Simulation summary

Ta2Nb4As3P3 (P1), Hf substituting for Nb (site 3 of 4), 1 in 16 by BLYP -> density of states N(E) averaged over approximately E$_{F}$ ± 0.4 eV 0.354 states/eV per atom
tetragonal Mn$_{2}$Co$_{4}$PdPtNi$_{8}$ (I$\bar{4}$2m) by DFT (PBEsol) -> density of states N(E) averaged over approximately E$_{F}$ ± 0.4 eV 1.425 states/eV per atom, spin polarisation of the electronic states near the Fermi level -26.84 %, largest on-site spin moment 2.911 μB, energy relative to the composition-weighted average of MnCo$_{2}$PdNi$_{4}$ and MnCo$_{2}$PtNi$_{4}$ in their P$\bar{4}$m2 forms -1.692 meV atom⁻¹
trigonal Sc$_{2}$C (P$\bar{3}$m1), $\mathrm{O_{C}}$, 1 in 9 by r²SCAN+D3(BJ) -> density of states N(E) averaged over approximately E$_{F}$ ± 0.4 eV 0.769 states/eV per atom
CaTi4O8 (R-3m) by DFT (r2SCAN) -> density of states N(E) averaged over approximately E$_{F}$ ± 0.4 eV 0.530 states/eV per atom
trigonal Hf$_{3}$ZrSe$_{7}$Te (P3m1) by mBEEF -> density of states N(E) averaged over approximately E$_{F}$ ± 0.4 eV 0.163 states/eV per atom
hexagonal CaMg$_{6}$La (P$\bar{6}$m2) by EV93 -> density of states N(E) averaged over approximately E$_{F}$ ± 0.4 eV 0.745 states/eV per atom
tetragonal TiCoCu (P4/nmm), $\mathrm{Pt_{Cu}}$, 1 in 8 by DFT (PBEsol) -> density of states N(E) averaged over approximately E$_{F}$ ± 0.4 eV 0.775 states/eV per atom, spin polarisation of the electronic states near the Fermi level -31.01 %, M$_{tot}$ per cell 5.808 μB, largest on-site spin moment 1.239 μB
Y6Ge2Se3S (P-1), neutral Y vacancy (next to 3 Ge and 3 Se), 36-atom cell by r²SCAN-L -> density of states N(E) averaged over approximately E$_{F}$ ± 0.4 eV 0.259 states/eV per atom
tetragonal Cd$_{2}$SnGeAs$_{4}$ (I$\bar{4}$2m) by DFT (PBEsol) -> density of states N(E) averaged over approximately E$_{F}$ ± 0.4 eV 0.162 states/eV per atom
cubic IrCuAl$_{2}$ (Fm$\bar{3}$m) by vdW-DF-cx -> density of states N(E) averaged over approximately E$_{F}$ ± 0.4 eV 0.372 states/eV per atom
orthorhombic Ta$_{2}$W$_{3}$Mo$_{3}$ (Pmm2), $\mathrm{W_{Ta}}$[0] (next to 4 Mo, 4 Ta and 6 W), 32-atom cell by hybrid DFT (HSE06) -> density of states N(E) averaged over approximately E$_{F}$ ± 0.4 eV 0.355 states/eV per atom
triclinic Zr$_{8}$ZnO$_{9}$ (P1), middle pair by DFT (PBEsol) -> density of states N(E) averaged over approximately E$_{F}$ ± 0.4 eV 0.281 states/eV per atom
orthorhombic RhCo$_{5}$Ni$_{2}$ (Pmmn), $\mathrm{Co_{Ni}}$[0], 32-atom cell by DFT (r2SCAN) -> density of states N(E) averaged over approximately E$_{F}$ ± 0.4 eV 0.739 states/eV per atom, spin polarisation of the electronic states near the Fermi level -66.03 %, M$_{tot}$ per cell 47.42 μB, largest on-site spin moment 2.022 μB
trigonal Hf$_{3}$Rh$_{2}$NiGa$_{3}$ (P31m) by r²SCAN+SOC -> density of states N(E) averaged over approximately E$_{F}$ ± 0.4 eV 0.460 states/eV per atom
monoclinic Ti$_{8}$Nb$_{2}$CrSb$_{5}$ (C2), $\mathrm{Bi_{Sb}}$ (next to 2 Nb and 8 Ti), 1 in 10 by OFR2 -> density of states N(E) averaged over approximately E$_{F}$ ± 0.4 eV 0.868 states/eV per atom
Ba2AlTe4 (P21/m), neutral Ba vacancy (9-fold site), 28-atom cell by r²SCAN+D3(BJ) (remark: doubtful) -> density of states N(E) averaged over approximately E$_{F}$ ± 0.4 eV 0.037 states/eV per atom
tetragonal HfAuAg (P4/nmm), $\mathrm{Ga_{Au}}$, 1 in 8 by HSE12s -> density of states N(E) averaged over approximately E$_{F}$ ± 0.4 eV 0.359 states/eV per atom
tetragonal Y$_{3}$RhZn$_{2}$ (P4/mmm), $\mathrm{V_{Y}}$[0] (14-fold site), 24-atom cell by MS1 -> density of states N(E) averaged over approximately E$_{F}$ ± 0.4 eV 0.663 states/eV per atom
monoclinic Mg$_{2}$ZrIr$_{3}$ (P2/m), $\mathrm{Ti_{Zr}}$, 1 in 8 by DFT (r2SCAN) -> density of states N(E) averaged over approximately E$_{F}$ ± 0.4 eV 0.292 states/eV per atom
hexagonal Y$_{2}$RhSi$_{3}$ (P6$_{3}$/mmc), $\mathrm{Lu_{Y}}$ (next to 12 Si), 1 in 8 by DFT-LDA -> density of states N(E) averaged over approximately E$_{F}$ ± 0.4 eV 0.325 states/eV per atom
cubic Na$_{3}$N (Pm$\bar{3}$m) by DFT (PBEsol) -> density of states N(E) averaged over approximately E$_{F}$ ± 0.4 eV 0.654 states/eV per atom
tetragonal PtRu$_{3}$Al$_{4}$ (P4/mmm) by DFT (r2SCAN) -> density of states N(E) averaged over approximately E$_{F}$ ± 0.4 eV 0.545 states/eV per atom
Mo4Pd7Pt (C2) by AM05 -> density of states N(E) averaged over approximately E$_{F}$ ± 0.4 eV 0.665 states/eV per atom
cubic Ti$_{4}$Ni$_{2}$O (Fd$\bar{3}$m), $\mathrm{Cu_{Ni}}$, 1 in 8 by DFT (r2SCAN) -> density of states N(E) averaged over approximately E$_{F}$ ± 0.4 eV 0.720 states/eV per atom, spin polarisation of the electronic states near the Fermi level 17.46 %, M$_{tot}$ per cell 11.63 μB, largest on-site spin moment 0.527 μB